When N(CH3)2 adsorbed on Si-terminated tetragonal WSi2(112) (simulation cell of 1.24 nm² in the surface plane) is calculated with rev-vdW-DF2, the work function Φ at 3.2 nm⁻² is 3.76 eV, the average Bader charge per adsorbate at a coverage of 3.2 nm⁻² is -0.75 e, the work function Φ at 4.0 nm⁻² is 3.69 eV, the average Bader charge per adsorbate at a coverage of 4.0 nm⁻² is -0.75 e, the work function Φ at 4.8 nm⁻² is 3.66 eV and the average Bader charge per adsorbate at a coverage of 4.8 nm⁻² is -0.75 e.

We ran PBEsol on rescaled r2SCAN geometries on an unsupported (111) film with a thickness of 1.86 nm, made of Cu [Fm-3m, no. 225] (thickness of 9 atomic planes) (remark: this method missed its lab check on elements' work functions) and found that its WF is 4.93 eV.

We ran rev-vdW-DF2 on an adlayer of atomic Cl on N-terminated ε-TaN(10-11) (1.12 nm² cell) and found that its work function Φ at 0.9 nm⁻² is 4.46 eV, its average Bader charge per adsorbate at a coverage of 0.9 nm⁻² is -0.63 e, its work function Φ at 3.6 nm⁻² is 4.82 eV, its average Bader charge per adsorbate at a coverage of 3.6 nm⁻² is -0.62 e, its work function Φ at 5.4 nm⁻² is 5.55 eV and its average Bader charge per adsorbate at a coverage of 5.4 nm⁻² is -0.57 e.

We ran rev-vdW-DF2 on an adlayer of iPr-amd on Ni/Si-terminated NiSi(010) (axes b < a < c) (1.73 nm² cell, iPr-amd: N,N'-diisopropylacetamidinate) (remark: a forced packing, past saturation) and found that its work function Φ at 2.3 nm⁻² is 2.76 eV and its average Bader charge per adsorbate at a coverage of 2.3 nm⁻² is -0.96 e.